According to r²SCAN, Sc6Ni5 intermetallic (Immm, No. 71) has a line resistivity at 8 nm linewidth and 300 K (square cross-section, r2SCAN with any spin-orbit coupling correction) of 27.5 uOhm cm, a Drude momentum relaxation time of electrons at room temperature in r2SCAN, with any spin-orbit coupling correction included of 13.6 fs, a Ziman resistivity ρ_e-ph at T = 77 K (r²SCAN plus SOC correction, if any) of 4.90 uOhm cm, a Drude plasma frequency from r2SCAN, SOC-corrected where applicable of 3.47 eV, a r2SCAN phonon-limited temperature coefficient of resistivity α at room temperature with any correction for spin-orbit coupling of 0.360 % per K and a ρ_max/ρ_min over crystal directions of 2.83.